Y4P3Bi in Pm-3m, no. 221 by MACE-MPA-0 (machine-learned potential) => bulk modulus 75 GPa
C5H4P2O3Se2 in P-1, no. 2, at a pressure of 2 GPa by rVV10 => atomic volume 13.1 Å³/atom
C9H10N2 in P21 by HISS => average electron effective mass 1.21 m0
ordered NaTa0.75Nb0.25O3 in Im-3m, no. 229 by r²SCAN => atomic volume 12.3 Å³/atom